DFT results

When a Ga atom (bonded to 4 O; 3.55 Å from the defect) at an O vacancy holding one H (charge -1; as H on metal; the missing O was bonded to 3 In; nearest metals In at 1.6 Å, In at 2.1 Å, In at 2.2 Å, Ga at 2.9 Å and Ga at 3.5 Å) in a-InGaZnO$_4$ cooled at a rate of 3 × 10¹² K/s is calculated with r2SCAN (remark: not checked against measurements; a learned potential made the glass; metals trap two of the electrons, and in HSE06 such forms are almost never as stable as charge +1; without the cell's charged background, about 0.2 eV higher per unit of positive charge; with the core hole its sign may differ), the ΔE$_B$(Ga 1s, initial state) with respect to the pristine-film Ga average is -0.29 eV and the initial-state contribution to the Ga 1s binding energy shift, referenced to the same atom with no defect present is 0.11 eV.